Simulation summary

When TiHfCN in Pmm2 is calculated with r2SCAN+SOC, the cell volume per atom is 11 Å³ per atom.
We ran DFT-PBEsol on Cu4TiTe4 in I-42m, No. 121 (+1.5% uniaxial strain along [110], other dimensions held) and found that its computed band gap is 0.9 eV.
When Ca2CdZnO4 in I-42m is calculated with DFT-HSE06, the formation enthalpy is -2.0 eV atom⁻¹.
When Ac4N2Se3 in C2/m, No. 12 (on the lattice of Ac4N2S3) is calculated with DFT-PBEsol (remark: without LO-TO splitting), the highest-frequency Γ mode without LO–TO splitting is 537 1/cm.